1. vapor-phase conversion of WHCl4 and AlH3 into WH2Cl3 and AlH2Cl by exchange of ligands: PW6B95-D3(BJ)//ωB97X-D3(BJ) (remark: not checked against measurements; a structure keeps a stray imaginary mode; strong spin-orbit coupling is left out) ΔH_rxn at 298 K -81.2 kJ mol⁻¹
2. gas-phase abstraction Rh(EtCp)(chd) + OH → Rh(cyclo[C(CH2CH2)CHCHCHCH])(chd) + H2O, chd: 1,3-cyclohexadiene: PBE0-D3(BJ)//ωB97X-D3(BJ) (remark: the same calculation in ωB97M-V missed its lab check on transition metals' reaction enthalpies) ΔH_rxn at 298 K -70.7 kJ mol⁻¹
3. protolytic elimination of HI from HfI4 + CH3CH2OH to form Hf(CH3CH2O)I3 in the gas phase: CCSD(T)//ωB97X-D3(BJ) (remark: the same calculation in ωB97M-V missed its lab check on transition metals' reaction enthalpies) ΔH_rxn at 298 K -27.5 kJ mol⁻¹
4. gas-phase protolysis Ru(acac)2(CO)2 + HI → Ru(acac)I(CO)2 + Hacac, Hacac: acetylacetone (enol), acac: acetylacetonate: PBE0-D3(BJ)//ωB97X-D3(BJ) (remark: the same calculation in ωB97M-V missed its lab check on transition metals' reaction enthalpies) ΔH_rxn at 298 K 13.9 kJ mol⁻¹